Simulation summary

| formula | symmetry | method | remark | energy of mixing ΔE_mix (reference states: BaScCuSe3 and BaScAgSe3, both in space group P21/m) [meV atom⁻¹] |
|---|---|---|---|---|
| Ba2Sc2CuAgSe6 | #6 | AM05+U | doubtful: it includes the strain energy of another functional's geometry | 6.878 |